Calculated properties

Q: What does LDA (VWN) give for a sheet of ordered PbS₀.₅Se₀.₅ (+1% biaxial strain in its plane) (remark: doubtful)?
A: The electron effective mass is 0.14 m0.

Task: estimate the DFT (PBEsol) result for CoAuGeSi (Pmn21).
Answer: DOS within ~0.2 eV of E_F 0.380 states/eV per atom

Q: What does DFT (PBE) give for AgBiV₄O₁₂ (P1̄, no. 2) (+3% uniaxial strain along [010])?
A: The calculated direct band gap is 1.482 eV.

Task: estimate the SevenNet-l3i5 (machine-learned potential) result for CaCd₂ (P6/mmm, no. 191).
Answer: maximum zone-centre phonon frequency ω_max of the modelled cell 161.6 cm-1

Q: What does DFT (PBEsol) give for ordered Ba₀.₅Sr₀.₅TaO₃ (P4/mmm, no. 123) (+1.6% uniaxial strain along [100])?
A: The unit-cell parameter c is 8.073 Å, the ρ_calc is 8.447 g/cm^3, the mean NN distance is 2.188 Å, the shortest bond length from Ta to its first coordination sphere is 1.994 Å, the longest Ta bond length in the first coordination shell is 2.059 Å and the mean strain normal to the load axis is -0.372 %.

Q: What does DFT (PBEsol) give for ordered Hf₀.₅Zr₀.₅TaSi₂ (Pmm2, no. 25) (+2% biaxial strain in the (001) plane)?
A: The DOS within ~0.2 eV of E_F is 0.439 states/eV per atom.

Q: What does r2SCAN meta-GGA give for ordered Ta₀.₅Nb₀.₅O₂ (Pmmm, no. 47) (+1.2% uniaxial strain along [010])?
A: The longest Ta bond length in the first coordination shell is 2.092 Å and the mean strain normal to the load axis is -0.259 %.

Task: estimate the DFT (PBE) result for RuIrNiCu (Pmm2, no. 25) (-0.5% uniaxial strain along [100]).
Answer: DOS within ~0.2 eV of E_F 1.015 states/eV per atom, mean Fermi velocity ⟨v_F⟩ 3.000 10⁵ m/s and strain energy E_s 0.441 meV/atom

Task: estimate the DFT (PBE) result for ordered In₀.₅Ga₀.₅As₀.₅Sb₀.₅ (Pmm2, no. 25).
Answer: unit cell dimension a 4.369 Å, cell length b 4.384 Å, unit-cell parameter c 12.45 Å, ρ_calc 5.309 g/cm^3 and mean NN distance 2.657 Å

Task: estimate the DFT-LDA result for ordered Hf₀.₅Zr₀.₅I₄ (P2, no. 3).
Answer: volume per atom 36.5 Å³ per atom

Task: estimate the PBE0@PBE result for ordered CdSe₀.₅S₀.₅ (P4̄m2, no. 115) (+1% uniaxial strain along [100]).
Answer: calculated direct band gap 2.342 eV

Q: What does MACE-MPA-0 (machine-learned potential) give for In₂AlN₂As (Imm2, no. 44)?
A: The volume per atom is 17.5 Å³ per atom.